{"compound": "ZrIrSb", "space_group": "F-43m", "method": "HSEsol", "net magnetization [Bohr magnetons per atom]": 0.0}
{"compound": "trigonal Ge₂Sb₂Te₅", "method": "rev-vdW-DF2", "net magnetization [Bohr magnetons per atom]": 0.0}
{"compound": "WGa₄O₆Se₂", "space_group": "Pm", "method": "r2SCAN+rVV10", "net magnetization [Bohr magnetons per atom]": 0.0}
{"compound": "InAsS", "space_group": "Pnma", "method": "r2SCAN+rVV10", "net magnetization [Bohr magnetons per atom]": 0.0}
{"compound": "V₃Zn₂Ag₂YO₁₂", "space_group": "I4₁/acd", "method": "DFT-r2SCAN", "net magnetization [Bohr magnetons per atom]": 0.0}
{"compound": "Ti₃Bi₂O₉", "space_group": "P3c1", "method": "r2SCANh", "net magnetization [Bohr magnetons per atom]": 0.0}
{"compound": "Ag₃K₂CsP₂", "space_group": "R3̄m", "method": "r2SCAN+rVV10", "net magnetization [Bohr magnetons per atom]": 0.0}
{"compound": "NiCoFe₂", "space_group": "Fm3̄m", "method": "DFT-r2SCAN", "net magnetization [Bohr magnetons per atom]": 2.2}
{"compound": "In2IF2", "space_group": "I4/mmm", "method": "r2SCAN+rVV10", "net magnetization [Bohr magnetons per atom]": 0.0}
{"compound": "AlZn", "space_group": "R3̄m", "method": "DFT-r2SCAN", "net magnetization [Bohr magnetons per atom]": 0.0}
{"compound": "TiGe₂", "space_group": "P6₂22", "method": "DFT-r2SCAN", "net magnetization [Bohr magnetons per atom]": 0.0}
{"compound": "SnTi₂Hf₃B₈", "space_group": "P3m1", "method": "DFT-PBEsol", "net magnetization [Bohr magnetons per atom]": 0.0}
{"compound": "Ag₄SrSb₂", "space_group": "R3̄m", "method": "r2SCAN+rVV10", "net magnetization [Bohr magnetons per atom]": 0.0}
{"compound": "MgNd₂O₃", "space_group": "Immm", "method": "DFT-PBEsol", "remark": "4f moments left out", "net magnetization [Bohr magnetons per atom]": 0.0}
{"compound": "Sr18NiTi6Si2O36", "space_group": "Fmmm", "method": "DFT-r2SCAN", "net magnetization [Bohr magnetons per atom]": 0.0}
{"compound": "In₄Te₅", "space_group": "P3̄m1", "method": "r2SCAN+rVV10", "net magnetization [Bohr magnetons per atom]": 0.0}
{"compound": "Zr₂Sc₂O", "space_group": "Fd3̄m", "method": "r2SCAN+rVV10", "net magnetization [Bohr magnetons per atom]": 0.0}
{"compound": "PdKF₅", "space_group": "P2₁2₁2₁", "method": "DFT-r2SCAN", "net magnetization [Bohr magnetons per atom]": 0.0}
{"compound": "CSe₂", "space_group": "I4̄2d", "method": "r2SCAN+rVV10", "net magnetization [Bohr magnetons per atom]": 0.0}
{"compound": "CuLi₂H₃", "space_group": "Immm", "method": "DFT-r2SCAN", "net magnetization [Bohr magnetons per atom]": 0.0}
{"compound": "InBiS₃", "space_group": "P2₁/m", "method": "r2SCAN+rVV10", "net magnetization [Bohr magnetons per atom]": 0.0}
{"compound": "Li3UF6", "space_group": "P4/nmm", "method": "r2SCAN+U", "net magnetization [Bohr magnetons per atom]": 0.0}
{"compound": "Al₄Ag₈La", "space_group": "I4/mcm", "method": "DFT-PBEsol", "net magnetization [Bohr magnetons per atom]": 0.0}
{"compound": "B₉C₂N₉", "space_group": "R3m", "method": "DFT-r2SCAN", "net magnetization [Bohr magnetons per atom]": 0.0}